DFT results

DD-RSH-CAM predicts that a Sr-for-Ge substitution in zinc-blende Ge0.5Si0.5 (F-43m, no. 216) has a Sr–Si nearest-neighbour bond length for charge 0 of 2.80 Å, a strontium displacement from the lattice site in the 0 charge state of 1.30 Å, a Sr–Si nearest-neighbour bond length for charge -1 of 2.81 Å, a strontium displacement from the lattice site in the -1 charge state of 1.26 Å, a Sr–Si nearest-neighbour bond length for charge -2 of 2.78 Å and a strontium displacement from the lattice site in the -2 charge state of 1.23 Å.
harmonic transition-state theory on RPBE//rev-vdW-DF2 gives the elementary step *SiH3OC(CH3)(CHC(CH3)(O)) → *SiH2OC(CH3)(CHC(CH3)(O)) + *H over Ru/Si-terminated RuSi(110) (CsCl type) (remark: a lower, chelated state may have been missed; it probably has a faster way to split) a 200 °C forward rate constant, log10(k/s⁻¹) of 11.0, a 300 °C forward rate constant, log10(k/s⁻¹) of 11.5 and a 400 °C forward rate constant, log10(k/s⁻¹) of 11.9.
transition-state theory on r2SCAN+rVV10 predicts that SiH2I2 adsorbed on a full inhibitor layer of aniline (bound by aniline → C6H6N* + ½ H2; 2.0 per nm²) on clean W(110) (1.48 nm² cell, gas at 10 Pa) (remark: not checked against measurements; with estimated vibrations) has a log10 θeq of the intact molecule at 400 °C, neglecting reactions of 0.0.
rev-vdW-DF2 predicts that the elementary reaction Ta(CH3)(NH2)Cl2* + H* → Ta(NH2)Cl2* + CH4* on ε-TaN(10-11) with N termination (remark: a lower path, on which other bonds change too, may exist; a much lower path may exist) has a d(Ta–C) at the transition state for the bond being cleaved of 2.35 Å, a C–H distance in the transition state, forming bond of 1.50 Å, a ν‡ (magnitude of the imaginary frequency, fixed slab) of 1034 cm⁻¹, a net atomic Bader charges summed over the adsorbate in the transition state of -0.36 e and a ZPE difference between transition state and initial state of 0.00 eV.
a collision-limit estimate on ωB97M(2)//PBE0-D3(BJ) predicts that the gas-phase reaction Ti(nPr)(NMe2)3 → Ti(NMe2)3 + nPr (remark: not checked against measurements) has an upper-limit estimate of log10(k∞ / s⁻¹) at T = 200 °C of -9.1, an upper-limit estimate of log10(k∞ / s⁻¹) at T = 300 °C of -4.0 and an upper-limit estimate of log10(k∞ / s⁻¹) at T = 400 °C of -0.5.
LAK on r2SCAN geometries gives an O atom (bonded to 3 In; 3.78 Å from the defect) at an O vacancy (charge +2; the missing O was bonded to 2 In and 1 Ga; nearest metals In at 2.6 Å, In at 2.6 Å, Zn at 2.8 Å, In at 2.9 Å and Ga at 3.1 Å) in a-InGaZnO4 obtained at a quenching rate of 270 K ps⁻¹ (remark: such values missed their lab check; a learned potential made the glass) a ¹⁷O quadrupole coupling constant (C_Q) of 4.13 MHz.
ωB97X-D3(BJ) gives gaseous CF3CF=CH2⁻ (doublet, anion of: 2,3,3,3-tetrafluoropropene) (remark: the ion is at best metastable) a lowest Hirshfeld spin population on one C atom that bears no H of 0.08, a highest Hirshfeld spin population on one C atom that bears no H of 0.33, a lowest Hirshfeld spin population among the fluorine atoms of 0.00 and a highest Hirshfeld spin population among the fluorine atoms of 0.05.
optB88-vdW//rev-vdW-DF2 gives C2H5* decomposition to CH3* + CH2* on an Si-terminated IrSi(011) slab with axes labelled so that b < a < c (remark: not checked against measurements) a reaction energy relative to isolated adsorbed species, without coadsorbate interactions of 0.22 eV.